First-principles data

When a neutral Y atom on Al's site in clean AlN(0001)-2×2 with Al adatoms (1.00 nm² cell) is calculated with r2SCAN+rVV10 (remark: includes a rearrangement of the surface), the Hirshfeld charge of the Y atom (in an adatom's place) is 0.46 e, the Hirshfeld charge of the Y atom (in the top atomic layer (a site that bears an adatom)) is 0.63 e, the Hirshfeld charge of the Y atom (in the top atomic layer (a threefold site)) is 0.64 e, the Hirshfeld charge of the Y atom (in the third atomic layer) is 0.64 e and the Hirshfeld charge of the Y atom (in the fifth atomic layer) is 0.65 e.